| crystal | system | theory | remark | result |
|---|---|---|---|---|
| α-cristobalite SiO2(101) surface with a single-silanol density of 4.9 nm⁻² | reaction Hf-O-H* + SiH(NMe2)3 → Hf-O-SiH(NMe2)2* + HNMe2 (next cycle's ligand exchange; following O-H* + HfCl4 → O-HfCl3* + HCl and then O-HfCl3* + H2O → O-HfCl2(OH)* + HCl and then O-HfCl2(OH)* + H2O → O-HfCl(OH)2* + HCl and then O-HfCl(OH)2* + H2O → O-Hf(OH)3* + HCl; the grafted Hf is bonded to one O and one OH of the surface), A = 1.63 nm² per surface cell | r2SCAN+rVV10 | this method missed its lab check on barriers | ΔE‡ (from the adsorbed state) 0.53 eV; apparent activation energy (TS relative to the separated reactants) -0.61 eV; Eb,rev referenced to the adsorbed products 1.16 eV; energetic span δE, max(Ej − Ei) with state j after state i, desorption included 0.56 eV |
| clean Si(001) 2×1 | reaction GeH3C4H9(g) → GeH2C4H9* + H* (dissociative adsorption) at the two atoms of one dimer (bare Si and bare Si), A = 2.36 nm² per surface cell | r2SCAN+rVV10 | this method missed its lab check on barriers | ΔE‡ (from the adsorbed state) 0.31 eV; apparent activation energy (TS relative to the separated reactants) -0.54 eV; reverse barrier 2.16 eV |